{"formula": "Zr3SnO8", "sg": "I-42m", "xc": "DFT (LDA)", "remark": "doubtful: it includes the strain energy of another functional's geometry", "energy of mixing from ZrO2 and SnO2 in the P42/nmc structure [meV/atom]": -7.862}